At the DFT (r2SCAN) level, the substitutional-interstitial Ru-N pair (Ru on the Cu site) in copper (space group Fm-3m, No. 225) (1.86 Å pair in a 108-site cell, 4 host atoms common to both first shells, N–Cu coordination number 5) shows a nearest N–Cu separation of 1.93 Å.